Computed values

RbIr4P3 (P4/mmm) by r²SCAN => lowest plasma frequency of any direction 2.04 eV, highest plasma frequency of any direction 4.66 eV, root-mean-square Fermi velocity 4.83 10⁵ m/s, resistivity times mean free path 17.2 10⁻¹⁶ Ω m², resistivity times mean free path, along the best axis 13.6 10⁻¹⁶ Ω m², resistivity times mean free path, along the worst axis 36.0 10⁻¹⁶ Ω m²
ThTc2Al3 (P6/mmm) by PBE => lowest plasma frequency of any direction 3.69 eV, highest plasma frequency of any direction 6.57 eV, root-mean-square Fermi velocity 4.75 10⁵ m/s, resistivity times mean free path 10.7 10⁻¹⁶ Ω m², resistivity times mean free path, along the best axis 6.3 10⁻¹⁶ Ω m², resistivity times mean free path, along the worst axis 16.5 10⁻¹⁶ Ω m²
CrB-type YSi by r²SCAN => lowest plasma frequency of any direction 2.09 eV, highest plasma frequency of any direction 5.63 eV, root-mean-square Fermi velocity 5.10 10⁵ m/s, resistivity times mean free path 17.7 10⁻¹⁶ Ω m², resistivity times mean free path, along the best axis 8.2 10⁻¹⁶ Ω m², resistivity times mean free path, along the worst axis 57.3 10⁻¹⁶ Ω m²
SrPd3B2 (P6/mmm) by r²SCAN => lowest plasma frequency of any direction 3.28 eV, highest plasma frequency of any direction 6.24 eV, root-mean-square Fermi velocity 4.39 10⁵ m/s, resistivity times mean free path 14.0 10⁻¹⁶ Ω m², resistivity times mean free path, along the best axis 9.7 10⁻¹⁶ Ω m², resistivity times mean free path, along the worst axis 17.9 10⁻¹⁶ Ω m²